| crystal | symmetry | system | method | remark | result |
|---|---|---|---|---|---|
| amorphous mixed oxide of indium, gallium and zinc in the atomic proportions 5:1:3 | - | O atom (bonded to 1 In, 1 Ga and 2 Zn; to 1 Ga and 2 Zn without the defect; 2.37 Å from the defect) at an O vacancy holding two H (charge 0; as two H on metals; the missing O was bonded to 3 In and 1 Ga; nearest metals Ga at 1.9 Å, In at 2.3 Å, In at 2.3 Å, In at 2.4 Å and In at 3.5 Å) | r2SCAN | such values missed their lab check; a learned potential made the glass | NQCC C_Q for ¹⁷O -3.02 MHz; quadrupolar asymmetry parameter η$_{Q}$ 0.42 |
| the reaction Ru(C6H6)(chd)* → Ru(cyclo[CCHCHCHCHCH])(chd)* + H* on Ru(0001) precovered with 1.3 C6H6 per nm² | - | 1.59 nm² cell, chd: 1,3-cyclohexadiene | harmonic transition-state theory on rev-vdW-DF2 | this method missed its lab check on clean surfaces' barriers; the barrier may be too high, as the path starts above the reactants' lowest state | log10 of the rate constant of the forward reaction in s⁻¹ at 200 °C 7.4; log10 of the rate constant of the forward reaction in s⁻¹ at 300 °C 8.4; log10 of the rate constant of the forward reaction in s⁻¹ at 400 °C 9.1; log10(k$_{rev}$/s⁻¹) at 300 °C, per site at unit coverages -13.6 |
| BN adsorbed on Al/Ni-terminated NiAl(110) | - | - | rev-vdW-DF2 | - | smallest bond length between B of the adsorbate and Ni of the surface 1.96 angstrom; smallest bond length between B of the adsorbate and Al of the surface 2.22 angstrom; smallest bond length between N of the adsorbate and Al of the surface 1.99 angstrom; smallest bond length between N of the adsorbate and Ni of the surface 2.00 angstrom; intra-adsorbate B–N bond length 1.38 angstrom |
| a free-standing (101) film of 8 cation layers cut from polar orthorhombic (Pca21) HfO2 | - | polar axis c, at -3% biaxial strain, with 1 × (OH⁻ added on the positive face and H⁺ added on the negative face) per 34 Å² cell | r²SCAN+rVV10 | not checked against measurements | in-plane stress along the 4.86 Å cell edge in the bulk crystal at the same strain (tensile positive) -14.29 GPa; bulk in-plane stress normal to the 4.86 Å cell axis at the film's strain (negative if compressive) -13.89 GPa; unsigned in-plane shear stress of the strain-matched bulk in the direction of the 4.86 Å cell edge 0.06 GPa; surface stress f along the 4.86 Å cell axis (f > 0 for tension) 1.85 N/m; tension-positive surface stress at right angles to the cell's 4.86 Å side 5.83 N/m; magnitude of the surface shear stress along the 4.86 Å cell edge 1.39 N/m |
| an isolated pair of neutral Zr and Pt atoms | - | lowest electronic state found, head-on collision, by centre-of-mass energy | scalar-relativistic Hartree-Fock | not checked against measurements; lacks spin-orbit coupling, which matters here | closest-approach distance at 1 eV 1.878 angstrom; closest-approach distance at 3 eV 1.812 angstrom; closest-approach distance at 10 eV 1.639 angstrom; closest-approach distance at 30 eV 1.432 angstrom; closest-approach distance at 100 eV 1.182 angstrom |
| Si(001)-(2×1):Cl with rebonded SB steps | - | reaction GeH4(g) + Cl* → GeH3* + HCl(g) (exchange with a surface group; the two bonds swap partners) at a surface Si atom that is rebonded to a step, 4.73 nm² cell | r²SCAN+rVV10 | - | d(Ge–Si) at the TS (bond formed) 2.66 angstrom; d(H–Cl) at the TS (bond formed) 1.85 angstrom; R(Ge-H) in the transition-state geometry, bond broken 1.78 angstrom; R(Si-Cl) in the transition-state geometry, bond broken 2.89 angstrom; lower bound on ν‡ (imaginary mode, absolute value) 508 cm^-1 |
| CO$_{2}$* dissociation to CO* and O* on the Mo/N termination of β-Mo$_{2}$N(001) | - | - | rev-vdW-DF2 | the barrier may be too low, as DFT didn't follow the whole path | r(C···O) of the scissile bond in the transition structure 2.06 angstrom; abs(ν$_{imag}$) at the TS, rigid slab 158 cm^-1; Q$_{ads}$^TS (Bader, net) -1.46 e; ZPE difference between transition state and initial state -0.05 eV |
| bond-breaking step that turns adsorbed SiH$_{3}$F into adsorbed SiH$_{3}$ plus fluorine adatom on Ni/Si-terminated NiSi(111) | - | - | harmonic transition-state theory on RPBE//rev-vdW-DF2 | - | log10(k$_{rev}$/s⁻¹) at 300 °C, per site at unit coverages -5.4; log₁₀ of the surface reaction probability per collision from the gas phase at 300 °C -11.5 |
| RuAl | Pm-3m | free-standing 1.9 nm thick (110) film, 9 atomic layers, with 7.9 N atoms/nm² adsorbed in an ordered layer on the top face, 300 K, current along [001], by projection on atomic spheres | r2SCAN | - | proportion of the total ballistic conductance G$_{bal}$ in the nitrogen adlayer 3.5 %; G$_{layer}$/G$_{total}$ (ballistic, layer 1 from the top, Al/Ru) 9.6 %; G$_{layer}$/G$_{total}$ (ballistic, layer 2 from the top, Al/Ru) 6.8 %; G$_{layer}$/G$_{total}$ (ballistic, layer 3 from the top, Al/Ru) 8.6 %; G$_{layer}$/G$_{total}$ (ballistic, layer 4 from the top, Al/Ru) 12.5 %; G$_{layer}$/G$_{total}$ (ballistic, layer 5 from the top, Al/Ru) 12.1 % |
| the gas-phase dissociative ionization e⁻ + ZnEt(SiMe3) → ZnEt + SiMe3⁺ + 2 e⁻ | - | - | r²SCAN-D4//ωB97X-D3(BJ) | not checked against measurements | thermochemical threshold E$_{th}$(0 K) 8.93 eV |
| Mg in place of Al at the 180° domain wall on (10-10) in wurtzite AlN | - | the zigzag inversion boundary IDB*, at -2% biaxial strain across the polar axis, charge -1, one defect per 92 Å² of wall | r²SCAN on r²SCAN+rVV10 geometries | not checked against measurements; a deeper place may be missing; uncorrected for its images' field, which can attract the wall | defect–wall interaction energy, with attraction counted as positive 0.052 eV |
| gas-phase reaction LaPhCl2 → LaCl2 + Ph | - | - | PBE0-D3(BJ) | not checked against measurements | bond dissociation energy at 298 K (as an enthalpy) 321.0 kJ/mol; entropy of reaction at 298 K and 1 bar 164 J/(mol K) |